{"formula": "Cu2SiS3", "sg": "Cmc21", "case": "Co substituting for Si, 16.7% Co", "xc": "r2SCAN meta-GGA", "remark": "doubtful: the moment doesn't fit the electron count, so bands are partly filled on this k-mesh", "total spin moment per cell [Bohr magnetons]": 2.369, "maximum local spin moment [Bohr magnetons]": 2.099}
{"formula": "orthorhombic NbVO5", "sg": "Pnma, no. 62", "case": "Hf(Nb) center, on 1 of 4 sublattice sites", "xc": "r2SCAN meta-GGA", "remark": "doubtful", "total spin moment per cell [Bohr magnetons]": 1}
{"formula": "TaMoB", "case": "(001) film, film thickness ~8 Å, plane indexed on the ordered lattice", "xc": "DFT (PBEsol)", "lattice constant a [Å]": 3.233, "unit-cell edge length b [Å]": 14.83, "mean nearest-neighbour distance [Å]": 2.204, "out-of-plane distance between the outermost atoms [Å]": 6.146}
{"formula": "trigonal InAuCuBi", "sg": "P3m1, no. 156", "case": "(11-20) surface, 8.7 Å thick film", "xc": "MS-PBEl", "DOS within ~0.2 eV of E_F [states/eV per atom]": 0.548}